Simulation summary

Task: estimate the DFT (PBEsol) result for an isolated sheet of InGaSTe$_2$.
Answer: heat of formation -0.23 eV/atom